{"compound": "Cd recoil in GaP", "method": "GGA-PBEsol", "pair relaxation volume [Å³]": -4.84}
{"compound": "Cd knock-out event in GaSb at −2.5% lattice strain", "method": "GGA-PBEsol", "pair relaxation volume [Å³]": -19.4}